According to PET-MAD-S 1.6 (machine-learned potential), ordered Sr$_{0.5}$Ca$_{0.5}$Ru$_2$Ga$_5$ (space group No. 12) (remark: doubtful: the cell and its end members may not have kept one structure) has a ΔH$_{mix}$ relative to SrRu$_2$Ga$_5$ (Immm) and CaRu$_2$Ga$_5$ (Immm) of -1.461 meV atom⁻¹.